tetragonal TaNbWMo (I4/mmm, #139), -0.5% (001) biaxial strain / DFT (PBEsol) / lowest optical phonon frequency at Γ (imaginary shown as negative): 122.9 cm-1